Computed values

[vdW-DF2] trigonal TlGeSbI₆ (P312, trigonal): formation energy = -0.91 eV/atom
[DFT-PBEsol] tetragonal Al₂B₃N₅ (I4̄m2, tetragonal), at p = 2.5 GPa (remark: without LO-TO splitting): highest zone-center phonon frequency = 1128 cm-1
[DFT-r2SCAN] orthorhombic Rb₃InI₄ (Cmmm, orthorhombic): mean electron effective mass = 0.55 m_e
[DFT-PBEsol] rhombohedral Rb₂AuI (R3̄m, rhombohedral): elastic constant C33 = 14.37 GPa, elastic constant C44 = 9.02 GPa, Poisson's ratio (Hill average) = 0.299, longitudinal speed of sound in a polycrystal = 1.963 km/s, transverse speed of sound in a polycrystal = 1.052 km/s, elastic Debye temperature = 98.58 K
[SevenNet-l3i5 (machine-learned potential)] FeCo2Pt (P4/mmm): bulk modulus = 263 GPa
[DFT-HSE06] rhombohedral FrKI₂ (R3̄m, rhombohedral), ε_biax = +1.5% in the (0001) plane: computed smallest direct gap = 4.526 eV
[DFT-PBEsol] tetragonal La₂Ru₄ZnSi₃ (P4̄m2, tetragonal): density of states within about 0.2 eV of the Fermi level = 0.476 states/eV per atom
[DFT-HSE06] trigonal VTa₄HfC₆ (P3̄m1, trigonal): volume = 10.9 Å³/atom
[DFT-r2SCAN] orthorhombic Fr₂CuAgTiTe₄ (C222, orthorhombic): formation energy = -0.85 eV/atom
[DFT-PBEsol] trigonal Sc₂InGa₃N₆ (P3̄m1, trigonal): lowest optical phonon at the zone centre (negative if imaginary) = 70.86 cm⁻¹, mean electronic relative permittivity = 9.207, mean lattice thermal conductivity at 300 K = 6.205 W/(m K), lattice thermal conductivity across the c axis at 300 K = 6.769 W/(m K), lattice thermal conductivity along the c axis at 300 K = 5.079 W/(m K), mean lattice thermal conductivity at 300 K with a single isotope of each element = 6.226 W/(m K)
[r2SCAN+rVV10] LaFe2SiP (I4mm): density of states within about 0.2 eV of the Fermi level = 0.532 states/eV per atom
[DFT-r2SCAN] tetragonal TiAu₄ (I4/m, tetragonal), +1.5% strain along the [100] axis, no transverse cell relaxation: density of states within about 0.2 eV of the Fermi level = 0.648 states/eV per atom, energy relative to the unstrained cell = 2.292 meV/atom, uniaxial stress, positive in tension = 2.843 GPa
[r2SCAN-L] monoclinic ordered CsZnAs₀.₅P₀.₅ (C2/m, monoclinic) (remark: doubtful: it includes the strain energy of another functional's geometry): energy of mixing from CsZnP and CsZnAs in the P63/mmc structure = 3.429 meV/atom
[DFT-HSE06] VNb (Cmmm): computed band gap = 0.00 eV
[DFT-r2SCAN] tetragonal BeMg₄S₅ (I4̄m2, tetragonal) (remark: without LO-TO splitting): highest zone-center phonon frequency = 539 cm-1
[DFT-HSE06] W2IrPt (Cmmm): density of states within about 0.2 eV of the Fermi level = 0.441 states/eV per atom, mean Fermi velocity = 6.342 10⁵ m/s
[PBE0-1/3] cubic Na₂O (disodium oxide) (Fm3̄m, cubic): computed band gap = 4.97 eV
[DFT (LDA)] trigonal Pd₃MgIn₂ (P3̄m1, trigonal): volume = 16.0 Å³/atom
[DFT (LDA)] tetragonal ordered LaW₂Si₀.₅Ge₁.₅C (I4mm, tetragonal), uniaxial strain ∥ [110]: -0.8%: density of states within about 0.4 eV of the Fermi level = 0.479 states/eV per atom
[HISS] BaCaSi4 (C2221): volume = 23.2 Å³/atom
[vdW-DF3-opt1] orthorhombic ordered YTiSi₀.₅Ge₀.₅ (Imma, orthorhombic): volume = 20.2 Å³/atom
[DFT-PBEsol] wolframite-type indium vanadate (P2/c, monoclinic), ε_biax = -1.5% in the (001) plane: static dielectric constant = 34.9
[DFT-r2SCAN] monoclinic ordered Ba₀.₂Ca₀.₈O (C2/m, monoclinic) (remark: doubtful): mean electron effective mass = 0.56 m_e
[r2SCAN+SOC] Nb2IrPt5 (I4/mmm), -3% uniaxial strain along [100], other dimensions held: density of states within about 0.2 eV of the Fermi level = 0.865 states/eV per atom, energy relative to the unstrained cell = 21.88 meV/atom, uniaxial stress, positive in tension = -15.98 GPa